Computed values

We ran GGA-PBEsol on Cr5Si in P-3m1 and found that its ρ is 7.15 g/cm3, its E_hull (compound itself excluded from the hull) is 103 meV/atom and its DOS at E_F is 0.68 per eV per atom.
We ran GGA-PBEsol on Hf2N3Ti2 in C2/m, monoclinic and found that its ρ is 9.93 g/cm3, its E_hull (compound itself excluded from the hull) is 1 meV/atom and its DOS at E_F is 0.44 per eV per atom.
We ran r²SCAN on OSc6 in P-31m, trigonal and found that its ρ is 3.24 g/cm3, its E_coh is 4.76 eV/atom and its DOS at E_F is 0.783 per eV per atom.
When CuEu2H6 in I4/mmm, tetragonal is calculated with r²SCAN, the ρ is 6.79 g/cm3, the E_hull (compound itself excluded from the hull) is -37 meV/atom, the E_coh is 2.97 eV/atom and the DOS at E_F is 0.43 per eV per atom.
We ran r²SCAN on perovskite KZnF3 in Pm-3m and found that its ρ is 4.05 g/cm3, its E_hull (compound itself excluded from the hull) is -22 meV/atom and its E_coh is 3.83 eV/atom. In the lab, it shows a density of 4.02 g/cm³ (perovskite).
When Sr7CaMnTi7O24 in R3m is calculated with r2SCAN+U+rVV10, the ρ is 5.07 g/cm3 and the E_hull (compound itself excluded from the hull) is 11 meV/atom.
We ran r2SCAN+U on LiMnO6Si2 in P-1, triclinic and found that its ρ is 3.37 g/cm3 and its E_hull (compound itself excluded from the hull) is 20 meV/atom.
When O6Si2Sn in C2/c, monoclinic is calculated with r²SCAN, the ρ is 4.12 g/cm3, the E_hull (compound itself excluded from the hull) is 51 meV/atom and the E_coh is 5.85 eV/atom.
We ran r²SCAN on AsGaMg2N4 in Pmn2_1, orthorhombic and found that its ρ is 4.40 g/cm3, its E_hull (compound itself excluded from the hull) is 14 meV/atom and its E_coh is 4.18 eV/atom.
We ran r2SCAN+rVV10 on BiIn3Te2 in P3m1, trigonal and found that its ρ is 6.12 g/cm3, its E_hull (compound itself excluded from the hull) is 48 meV/atom, its E_coh is 2.84 eV/atom and its DOS at E_F is 0.01 per eV per atom.
We ran r²SCAN on C2TaTi in P4/mmm, tetragonal and found that its ρ is 9.85 g/cm3, its E_hull (compound itself excluded from the hull) is -1 meV/atom, its E_coh is 7.87 eV/atom and its DOS at E_F is 0.29 per eV per atom.
We ran r2SCAN+rVV10 on HfSTe in P3m1, trigonal and found that its ρ is 7.05 g/cm3, its E_hull (compound itself excluded from the hull) is 20 meV/atom, its E_coh is 5.47 eV/atom and its DOS at E_F is 0.04 per eV per atom.
We ran r²SCAN on AgSc3 in Imma, orthorhombic and found that its ρ is 4.52 g/cm3, its E_hull (compound itself excluded from the hull) is 16 meV/atom and its DOS at E_F is 0.35 per eV per atom.
When AsGaSn2 in I-42d, tetragonal is calculated with r2SCAN+rVV10, the ρ is 5.52 g/cm3, the E_hull (compound itself excluded from the hull) is 156 meV/atom, the E_coh is 3.32 eV/atom and the DOS at E_F is 0.00 per eV per atom.
We ran r²SCAN on Ag2CdS3SiTe in Cm, monoclinic and found that its ρ is 4.98 g/cm3, its E_hull (compound itself excluded from the hull) is 72 meV/atom and its E_coh is 3.28 eV/atom.
When O6Sr5Y in C2/m, monoclinic is calculated with r²SCAN, the ρ is 5.25 g/cm3, the E_hull (compound itself excluded from the hull) is 59 meV/atom, the E_coh is 5.49 eV/atom and the DOS at E_F is 0.16 per eV per atom.
When La17MoO36Sc6 in P1, triclinic is calculated with HSE06, the ρ is 5.67 g/cm3 and the E_hull (compound itself excluded from the hull) is 67 meV/atom.
We ran r2SCAN+rVV10 on Cd2SSe2Zn in Cmc2_1, orthorhombic and found that its ρ is 5.31 g/cm3, its E_hull (compound itself excluded from the hull) is 22 meV/atom and its E_coh is 2.92 eV/atom.
When Cd4HgTe5 in R3m, rhombohedral is calculated with r²SCAN, the ρ is 6.06 g/cm3, the E_hull (compound itself excluded from the hull) is 2 meV/atom and the E_coh is 2.10 eV/atom.
When AgMo6S8 Chevrel phase is calculated with r²SCAN, the ρ is 5.69 g/cm3, the E_hull (compound itself excluded from the hull) is 31 meV/atom, the E_coh is 4.77 eV/atom and the DOS at E_F is 0.53 per eV per atom.
When SrMg in Pm-3m is calculated with r2SCAN+rVV10, the ρ is 2.54 g/cm3, the E_hull (compound itself excluded from the hull) is 34 meV/atom, the E_coh is 1.93 eV/atom and the DOS at E_F is 0.88 per eV per atom.
When Cr3NNb3 in Fd-3m, cubic is calculated with r²SCAN, the ρ is 7.92 g/cm3, the E_hull (compound itself excluded from the hull) is 107 meV/atom, the E_coh is 5.28 eV/atom and the DOS at E_F is 0.69 per eV per atom.
We ran r²SCAN on bismuth ruthenium oxide pyrochlore (non-spin-polarized) and found that its ρ is 8.94 g/cm3, its E_coh is 4.58 eV/atom and its DOS at E_F is 0.164 per eV per atom.
We ran r²SCAN on Ga3Nd3Ni2 in Cmcm, orthorhombic and found that its ρ is 7.56 g/cm3, its E_hull (compound itself excluded from the hull) is 36 meV/atom and its DOS at E_F is 0.79 per eV per atom.
We ran r²SCAN on Ag8Cd15Al8IrO32 in I-4 and found that its ρ is 6.40 g/cm3, its E_hull (compound itself excluded from the hull) is 148 meV/atom, its E_coh is 4.15 eV/atom and its DOS at E_F is 0.04 per eV per atom.
When GaNa4O12PSi2Ti in Cc, monoclinic is calculated with r²SCAN, the ρ is 3.35 g/cm3, the E_hull (compound itself excluded from the hull) is 40 meV/atom and the E_coh is 5.42 eV/atom.
When ZrSiTe (zirconium silicon telluride) in P4/nmm, tetragonal is calculated with r2SCAN+D4, the ρ is 6.05 g/cm3, the E_hull (compound itself excluded from the hull) is -41 meV/atom and the DOS at E_F is 0.22 per eV per atom. When it is measured, the density is 6.309 g/cm³ (tetragonal, X-ray density from lattice parameters).
We ran r²SCAN on Ba8La4O11N in Pmm2 and found that its ρ is 6.46 g/cm3, its E_coh is 5.57 eV/atom and its DOS at E_F is 0.238 per eV per atom.
When Cl2Cs4Se in I4_1/amd, tetragonal is calculated with r2SCAN+rVV10, the ρ is 3.60 g/cm3, the E_hull (compound itself excluded from the hull) is 59 meV/atom and the E_coh is 3.05 eV/atom.
When Ba2S4Sn in P2_1/c, monoclinic is calculated with r²SCAN, the ρ is 4.21 g/cm3, the E_hull (compound itself excluded from the hull) is -7 meV/atom and the E_coh is 4.42 eV/atom. Experimentally, it has a density of 4.09 g/cm³ (α, monoclinic, directly measured density).
We ran r²SCAN on Cu3La4Pt in Pm, monoclinic and found that its ρ is 7.82 g/cm3, its E_hull (compound itself excluded from the hull) is 21 meV/atom, its E_coh is 4.58 eV/atom and its DOS at E_F is 0.91 per eV per atom.
When Al2CO in P63mc is calculated with r2SCAN+rVV10, the ρ is 3.46 g/cm3, the E_hull (compound itself excluded from the hull) is 78 meV/atom and the E_coh is 5.97 eV/atom. Experiment gives Al2CO (wurtzite, P63mc) a density of 3.09 g/cm³ (X-ray density).